Crystal & Space group & Case & Method & Result \\
\hline
Ti$_4$AlC$_2$Sn & P$\bar{6}$m2, #187 & - & DFT-PBEsol & DOS near E$_F$ (about ±0.2 eV) 0.351 states/eV per atom \\
hexagonal molybdenum monophosphide & - & - & optB88-vdW & DOS near E$_F$ (about ±0.2 eV) 0.415 states/eV per atom; Fermi-surface average of v$_F$ 5.876 10⁵ m/s \\
Ni$_3$Ag$_3$Sn$_2$ & Pm, #6 & +3% (001) biaxial strain & DFT (LDA) & DOS near E$_F$ (about ±0.2 eV) 0.530 states/eV per atom; ΔE vs. the undeformed cell 18.73 meV atom⁻¹; mean in-plane normal stress in the tension-positive convention 6.107 GPa \\
MnMoCN & P-6m2 & +3.38% shear strain between [0001] and [1-100] & DFT-PBEsol & DOS near E$_F$ (about ±0.2 eV) 0.732 states/eV per atom; spin polarization near E$_F$ 32.75 %; maximum local spin moment 1.780 μB; ΔE vs. the undeformed cell 6.201 meV atom⁻¹; shear stress σ$_s$ 6.402 GPa \\